DFT results

NiPSe$_2$S, ultrathin sheet / DFT-PBE (remark: not the ground state) / net magnetic moment 0.37 μB/atom
B2 CoFe (Pm-3m), (110) surface, 12.1 Å film / DFT (LDA) / net magnetic moment 2.22 μB/atom
PtFe$_3$, thin (111)-oriented layer, about 8 Å thick / DFT-PBE / net magnetic moment 2.14 μB/atom
PdFe (11$\bar{2}$0) surface (R$\bar{3}$m), 5.4 Å film / DFT-PBE / net magnetic moment 1.66 μB/atom